## amorphous InGaZnO4 (cooled at 3 K/ps), O atom (neighbours Ga at 1.78 Å (which has 4 O), Zn at 2.02 Å (4 O), In at 2.18 Å (5 O); 2.22 Å from the defect) at an O vacancy (charge +2; the missing O was bonded to 2 In and 1 Ga; nearest metals In at 2.5 Å, In at 2.6 Å, Ga at 2.6 Å, Ga at 3.2 Å and Zn at 3.2 Å)
r²SCAN results
remark: not checked against measurements; a learned potential made the glass; without the cell's charged background, about 0.2 eV higher per unit of positive charge; with the core hole its sign may differ
initial-state O 1s binding-energy shift (relative to its element's mean in the defect-free film): -0.37 eV
initial-state O 1s binding-energy shift (relative to the same atom without the defect): -0.66 eV